Computed values

orthorhombic In2TiGe (Cmcm) by r²SCAN → net moment 0.00 μB/atom
trigonal Ru2Fe2Li2O9 (10-14) (P-3c1) by r²SCAN → surface energy 1.39 J/m2